First-principles data

1. Ac4Pt3Te (space group P63/mmc), (0001) surface: r2SCAN WF 4.71 eV
2. rhombohedral Ga$_2$CuLi$_2$ (space group R$\bar{3}$m, No. 166), (01$\bar{1}$5) slab: r2SCAN WF 2.74 eV
3. tetragonal Al$_4$IrCaSi$_2$ (space group P4/mmm, No. 123), (102) slab: r2SCAN WF 4.37 eV
4. tetragonal Be$_4$Mo (space group I4/mmm, No. 139), (001) slab: r2SCAN WF 4.81 eV